DFT results

## ScSeF (P63mc)
PET-MAD-S 1.6 (machine-learned potential) results
bulk modulus: 80 GPa

## stannite Cu2CdSnS4, +0.5% uniaxial strain along [100]
MACE-MPA-0+D3(BJ) (machine-learned potential) results
volume: 20.8 Å³/atom

## Pb2P2O7 (C2/m, no. 12)
HSE06 hybrid DFT results
calculated smallest direct gap: 4.493 eV
hole mass (harmonic mean over directions): 0.766 m_e
median energy of the optical transitions: 9.850 eV

## Ba3SrGe2O6 (P-3m1, no. 164), -2% biaxial strain in the (10-10) plane
r2SCAN meta-GGA results
hole mass (harmonic mean over directions): 1.145 m_e
energy relative to the unstrained cell: 4.769 meV/atom
mean in-plane stress, positive in tension: -2.114 GPa

## Zn5HgSe3Te3 (P3m1, no. 156), +2.25% shear strain between [11-20] and [1-100]
DFT (PBEsol) results
energy relative to the unstrained cell: 0.889 meV/atom
shear stress: 0.485 GPa

## RbCrS2O8 (P-3, no. 147)
DD-r²SCANH results
largest spin moment on one atom: 2.882 μB

## Hf2Ir3CuSi4 (P-4m2)
optB86b-vdW results
formation energy: -0.70 eV/atom

## Ga2Al3NP4 (R3m, no. 160)
r2SCAN meta-GGA results
density: 3.262 g/cm³
mean distance to the nearest neighbour: 2.216 Å
lattice constant a: 3.721 Å
lattice constant c: 45.64 Å
mean distance from the P site to its 4 nearest neighbours: 2.323 Å

## Mn-Pt-Ni compound Mn3Pt4Ni (Cmmm, no. 65), +2.4% uniaxial strain along [100]
r2SCAN meta-GGA results
calculated band gap: 0.00 eV

## Sr2Au3AlGa4 (P-4m2)
DFT (PBEsol) results
density of states within about 0.2 eV of the Fermi level: 0.432 states/eV per atom

## Rb2SnPo2 (Ibam, no. 72)
N12 results
mean electron effective mass: 0.78 m_e

## Mg-Mn-Rh-Pt compound MgMnRhPt (F-43m, no. 216)
DFT-LDA results
volume: 13.8 Å³/atom

## titanium tantalum chromium boride Ti4TaCrB4 (P3m1, no. 156)
HISS results
net magnetic moment: 0.31 μB/atom

## YRu3AlAs (P-6m2)
vdW-DF-C09 results
calculated band gap: 0.00 eV

## magnesium cerium neodymium silicide Mg4CeNdSi4 (I4/mmm, no. 139), +2.25% shear strain between [110] and [001]
MS-PBEl results
net magnetic moment: 0.42 μB/atom

## RbCoF3 (P4/mmm)
r2SCAN meta-GGA results
calculated band gap: 0.00 eV

## PbBi2Te2Se2 (P2/m, no. 10), +1.5% uniaxial strain along [100]
rev-vdW-DF2 results
energy relative to the unstrained cell: 1.005 meV/atom
uniaxial stress, positive in tension: 0.683 GPa

## Ti10B5CSi4 (Pm), +1% uniaxial strain along [100], other dimensions held
r²SCAN+D3(BJ) results
density of states within about 0.4 eV of the Fermi level: 0.435 states/eV per atom
energy relative to the unstrained cell: 0.894 meV/atom
uniaxial stress, positive in tension: 2.414 GPa

## AgGe2Te3 (C2/m, no. 12), C2/m order
r2SCAN meta-GGA results
volume: 25.6 Å³/atom

## GdHgGa (P63/mmc), -1% uniaxial strain along [1-100]
DFT (PBEsol) results
volume: 21.8 Å³/atom

## Ga-Al-Bi compound GaAl2Bi3 (P3m1, no. 156), on the lattice of GaAl2Sb3
r2SCAN meta-GGA results
shear modulus (Hill average): 25.52 GPa
Young's modulus (Hill average): 67.69 GPa
elastic constant C11: 104.4 GPa
elastic constant C12: 48.26 GPa
elastic constant C13: 42.18 GPa
elastic constant C33: 109.6 GPa

## Sc3Ti3P2As3Sb (Cm)
r2SCAN meta-GGA results
remark: doubtful: it includes the strain energy of another functional's geometry
formation energy: -1.21 eV/atom

## body-centered tetragonal In
DFT-LDA results
density of states within about 0.2 eV of the Fermi level: 0.414 states/eV per atom
mean Fermi velocity: 15.70 10⁵ m/s

## Ba-Li-Zn compound Ba5LiZn4 (P4/mmm, no. 123)
DFT (PBEsol) results
volume: 33.3 Å³/atom